a-In-Ga-O (cation ratio In:Ga = 1:2), O atom (bonded to 1 In and 2 Ga; 1.86 Å from the defect) at an O vacancy holding two H (charge +2; as one H on metal and a hydroxyl; the missing O was bonded to 2 Ga; nearest metals Ga at 1.8 Å, Ga at 2.0 Å, Ga at 2.7 Å, In at 3.3 Å and In at 3.5 Å) by HSE06 on r2SCAN geometries (remark: such values missed their lab check; a learned potential made the glass) => quadrupole coupling C_Q of ¹⁷O 4.37 MHz
a-In-Ga-O (cation ratio In:Ga = 3:1), O atom (bonded to 3 In; 2.67 Å from the defect) at an O vacancy with one H 2.6 Å away (charge -1; as H on metal; the missing O was bonded to 3 In; the metals nearest to the vacant site are In at 1.6 Å, In at 2.2 Å, In at 2.5 Å, In at 2.8 Å and Ga at 3.0 Å) by LAK on r2SCAN geometries (remark: such values missed their lab check; a learned potential made the glass; it may ionize in a larger cell; metals trap two of the electrons, and in HSE06 such forms are almost never as stable as charge +1) => quadrupole coupling C_Q of ¹⁷O 4.58 MHz